Simulation summary

Within r2SCAN, a (100) slab of tetragonal Pt2MnZr (#139) (thickness t = 8.0 Å) is found to have a work function of 4.14 eV.

monoclinic SrBaAs4F16 (#12) was studied in r²SCAN+D3(BJ), where its formation energy equals -2.75 eV/atom.

Within MS0, Cd_Ca in tetragonal Fe2CaBaO6 (#123) (substituted fraction x = 1/4) is found to have a density of states within about 0.4 eV of the Fermi level of 0.208 states/eV per atom, a spin polarisation near the Fermi level of -15.03 %, a net spin moment of the cell of 29.43 μB and a largest spin moment on one atom of 3.186 μB.

Neutral V_Sn (site 2 of 2) in monoclinic Sn2Cd2MgSe5 (#8) (supercell size: 30 atoms) was studied in r2SCAN, where its density of states within about 0.4 eV of the Fermi level equals 0.226 states/eV per atom.

tetragonal BiAu4Pd3 (#139) was studied in r²SCAN+SOC, where its density of states within about 0.4 eV of the Fermi level equals 0.442 states/eV per atom.

Within EV93, trigonal Al2GdSi2 (#164) is found to have a magnetic moment of 1.41 μB/atom.

orthorhombic GaAlZn4Ag2O8 (#38) was studied in r2SCAN, where its electron effective mass equals 0.22 m_e.

Within PBEsol, trigonal NiPd3Co2 (#156) is found to have a bulk modulus of 214 GPa.